First-principles data

1. AuCoCaSiGe [Imm2], 1 + 1 superlattice: GGA-PBEsol atomic volume 17 Å³ per atom
2. AlCoMn2 [F-43m]: GGA-PBEsol (remark: doubtful) atomic volume 11 Å³ per atom